[r2SCAN meta-GGA] non-crystalline In–Ga–Zn oxide with [In]:[Ga]:[Zn] = 4:1:1, O atom (bonded to 2 In and 1 Ga; 2.50 Å from the defect) at an O vacancy holding one H (charge -1; as H on metal; the missing O was bonded to 3 In and 1 Ga; nearest metals In at 1.6 Å, In at 1.7 Å, In at 2.5 Å, In at 3.3 Å and In at 3.4 Å) (remark: such values missed their lab check; a learned potential made the glass; it may ionize in a larger cell; metals trap two of the electrons, and in HSE06 such forms are almost never as stable as charge +1): oxygen-17 quadrupolar coupling C_Q = 6.00 MHz, electric field gradient asymmetry parameter = 0.48
[LAK on r2SCAN geometries] non-crystalline InGaZnO₄ formed by cooling at 3 kelvin per picosecond, O atom (bonded to 1 In, 1 Ga and 1 Zn; 2.48 Å from the defect) at an O vacancy holding one H (charge -1; as H on metal; the missing O was bonded to 1 In, 1 Ga and 2 Zn; nearest metals Zn at 1.6 Å, Zn at 1.9 Å, Ga at 2.2 Å, In at 2.6 Å and Ga at 3.0 Å) (remark: such values missed their lab check; a learned potential made the glass; metals trap two of the electrons, and in HSE06 such forms are almost never as stable as charge +1): oxygen-17 quadrupolar coupling C_Q = 4.29 MHz